DFT results

[WC] Cu2MnS3SeSi in Cm, at 5 GPa: maximum local spin moment = 4.049 μB
[r2SCAN] CdCl6CsIr in P312 (remark: doubtful): average electron effective mass = 3.78 m₀
[LDA] CoRh4Ru3 in Amm2: magnetic moment per atom = 0.0 μB/atom
[HSE06+BSE] hexagonal La2O3 in P-3m1, +1.5% shear strain between [1-100] and [0001] (remark: doubtful): lowest direct exciton binding energy = 0.479 eV, RI at 589 nm (incl. excitons) = 2.204 [measured: unstrained La2O3 (P-3m1): refractive index = 1.89 (at 2000 nm)]
[PET-OMat-S (machine-learned potential)] Co3Fe8MnPd4 in P4mm: elastic stiffness c44 = 92.87 GPa, ν (Hill average) = 0.358, longitudinal wave velocity of the polycrystalline aggregate = 5.151 km s⁻¹, polycrystalline shear wave velocity = 2.424 km s⁻¹, Debye characteristic temperature from elastic data = 348.7 K
[rev-vdW-DF2] Cu2MoSe4 in Aem2 (remark: doubtful: it relaxed to a cell whose proportions differ from the given one's by over 8%): formation energy per atom = -0.1 eV atom⁻¹
[r2SCAN] As3PSr6 in Cm: calculated Eg (direct) = 1.381 eV
[r2SCAN] Pt2Si in I4/mmm, -1% uniaxial strain along [110]: average Poisson strain = 0.280 %